Q: What does r²SCAN give for tetragonal FeBi2 (No. 140)?
A: The ΔH_f is 0.36 eV/atom.

Task: estimate the r²SCAN result for trigonal La2Al7 (No. 164).
Answer: ΔH_f -0.40 eV/atom

Task: estimate the r²SCAN result for monoclinic Ga2Si2O7 (No. 15).
Answer: ΔH_f -2.57 eV/atom

Task: estimate the r2SCAN+rVV10 result for SnSe3 (C2/m).
Answer: ΔH_f -0.25 eV/atom

Q: What does r²SCAN give for monoclinic Cu2CdGeTe2S2 (No. 5)?
A: The ΔH_f is -0.35 eV/atom.

Q: What does r²SCAN give for tetragonal MgPd4H4 (No. 87)?
A: The ΔH_f is -0.26 eV/atom.

Task: estimate the r²SCAN result for B1 calcium polonide.
Answer: ΔH_f -1.64 eV/atom

Task: estimate the r²SCAN result for SrMg2O3 (Immm).
Answer: ΔH_f -2.90 eV/atom

Q: What does r2SCAN+rVV10 give for tetragonal Rb2AsCl5 (No. 107)?
A: The ΔH_f is -1.62 eV/atom.

Q: What does r2SCAN+rVV10 give for orthorhombic sodium sulfocyanate (NaSCN) (No. 62)?
A: The ΔH_f is -0.45 eV/atom.
In experiments on it, the formation enthalpy is -0.443 eV/atom.

Task: estimate the optB86b-vdW result for tetragonal HfHg (No. 129).
Answer: ΔH_f -0.09 eV/atom

Q: What does r2SCAN+rVV10 give for orthorhombic KCu2NbS4 (No. 40)?
A: The ΔH_f is -0.98 eV/atom.

Q: What does r²SCAN give for rhombohedral FeCo6 (No. 148)?
A: The ΔH_f is 0.00 eV/atom.

Task: estimate the HSE result for monoclinic Hg2Ge2As3P (No. 5).
Answer: ΔH_f -0.02 eV/atom

Q: What does r2SCAN+rVV10 give for RuC4O4F6 (P-1)?
A: The ΔH_f is -1.44 eV/atom.

Task: estimate the r²SCAN result for Hf2Fe7 (C2/m).
Answer: ΔH_f -0.14 eV/atom

Task: estimate the r²SCAN result for tetragonal ScAu8 (No. 139).
Answer: ΔH_f -0.27 eV/atom

Q: What does r²SCAN give for tetragonal Li2HgSnTe4 (No. 121)?
A: The ΔH_f is -0.58 eV/atom.

Q: What does GGA-PBEsol give for tetragonal SrCu2O2 (No. 141)?
A: The ΔH_f is -1.40 eV/atom.

Q: What does r2SCAN+rVV10 give for rhombohedral Ba2NF (No. 166)?
A: The ΔH_f is -2.03 eV/atom.

Q: What does r²SCAN give for hexagonal cesium magnesium triiodide (CsMgI3) (No. 194)?
A: The ΔH_f is -1.48 eV/atom.

Task: estimate the r²SCAN result for YTiB4 (P6/mmm).
Answer: ΔH_f -0.84 eV/atom

Task: estimate the r2SCAN+U result for orthorhombic Co2(TeO3)F2 (No. 62).
Answer: ΔH_f -1.69 eV/atom

Q: What does r2SCAN+rVV10 give for rhombohedral GeI3 (No. 148)?
A: The ΔH_f is -0.30 eV/atom.